Simulation summary

We ran DFT-r2SCAN on hexagonal intermetallic Ca3Au2AgTl3 (P-62m) and found that its D_calc is 9.278 g cm⁻³, its mean nearest-neighbour distance is 3.012 Å, its unit-cell edge length a is 8.137 Å, its c lattice constant is 3.856 Å and its mean bond length between the Tl site and its 4 nearest neighbours is 2.962 Å.

We ran DFT-r2SCAN on hexagonal Zr4InSiC2 (P-6m2) and found that its D_calc is 6.374 g cm⁻³, its mean nearest-neighbour distance is 2.480 Å, its unit-cell edge length a is 3.348 Å, its c lattice constant is 14.28 Å and its mean bond length between the In site and its 12 nearest neighbours is 3.259 Å.